DFT results

We ran r2SCAN+D3(BJ)-ATM on ordered Zr₀.₇₅Ti₀.₂₅O₂ (0 1 0) (space group Cmmm) (slab thickness = 10.2 Å) and found that its CBM depth below vacuum is 5.0 eV. When Cr₅Ir (space group P4/mmm) is calculated with DFT (r2SCAN) (remark: doubtful), the DOS near EF (about ±0.4 eV) is 0.654 states/eV per atom, the spin polarization near the Fermi level is 76.09 % and the maximum local spin moment is 2.631 μB. We ran DFT (r2SCAN) on Cd₂ZnTe₃ (space group C2) and found that its calculated direct gap Eg,dir is 1.293 eV. When a Br atom occupying a Te lattice site in ordered Li₂Te₀.₂₅S₀.₇₅ (space group Pm3̄m) (1-in-4 replacement) is calculated with DFT (r2SCAN), the calculated max. energy gap near EF is 2.928 eV and the calculated E_gap (HOMO-LUMO) is 0.000 eV. When an Ag atom occupying a Pd lattice site (next to 2 In and 10 Pd) in Pd₅In (space group R32) (1-in-20 replacement) is calculated with DFT (r2SCAN), the lattice parameter along the a axis is 4.846 Å, the c-axis length is 13.92 Å, the doped-site bond distance d_avg, averaged over the 12 nearest neighbours is 2.826 Å and the lattice volume change on a per-atom basis is 0.639 %. We ran DFT (r2SCAN) on a Sn atom occupying an As lattice site (site 2 of 2) in Cs₂As₃ (space group Fmmm) (1-in-18 replacement) and found that its calculated E_gap (HOMO-LUMO) is 0.165 eV. We ran DFT (r2SCAN) on HfZrO4 (space group Pmn21) and found that its volume per atom is 10 Å3/atom. We ran DFT (PBEsol) on Si substituting for Ge (4-fold site) in CeIrGe3 (space group I4mm) (1 in 15) and found that its ΔE_sub is -0.3 eV. We ran hybrid DFT (HSE06) on Sc₃Se (0 0 1) (space group Cmcm) (slab thickness = 8.5 Å) and found that its calculated Eg is 0.0 eV. We ran DFT (r2SCAN) on a Mn atom occupying a Rh lattice site in RhIrAl₄ (space group P4/mmm) (1-in-4 replacement) and found that its ΔE_sub is 1.6 eV. We ran hybrid DFT (HSE06) on neutral antisite Al on the Ca sublattice in CaAgAl₆ (space group P4/mmm) (32-atom cell, chemical potentials of the pure elements) (remark: doubtful: it includes the strain energy of another functional's geometry) and found that its formation energy E_f is 2.6 eV. When KTl₂Br₃ (0 1 0) (space group Immm) (slab thickness = 6.5 Å) is calculated with DFT (r2SCAN), the surface energy γ is 0.1 J m-2.